DFT results

PBEsol run on CdAlSbSe (R3m) (remark: without LO-TO splitting) finished: ω_max(Γ) = 336 cm-1
HSE06 run on BaSr3Cl4F4 (I4mm) (remark: without LO-TO splitting) finished: ω_max(Γ) = 264 cm-1
HSE12s run on YAuZnAl2 (I4mm) (remark: without LO-TO splitting) finished: ω_max(Γ) = 297 cm-1
PET-MAD-S 1.6 (machine-learned potential) run on InAl3As2SbP (Pm), cell parameters taken from InGa3As2SbP (remark: without LO-TO splitting) finished: ω_max(Γ) = 374 cm-1
PBEsol run on InGa5AlP7 (R3m) (remark: without LO-TO splitting) finished: ω_max(Γ) = 447 cm-1
LDA run on GaAl3AsSb3 (P3m1) (remark: without LO-TO splitting) finished: ω_max(Γ) = 358 cm-1
PET-MAD-S 1.6 (machine-learned potential) run on CsLiPdH2 (I4mm) (remark: without LO-TO splitting) finished: ω_max(Γ) = 1824 cm-1
PBEsol run on LiAt (F-43m) (remark: without LO-TO splitting) finished: ω_max(Γ) = 259 cm-1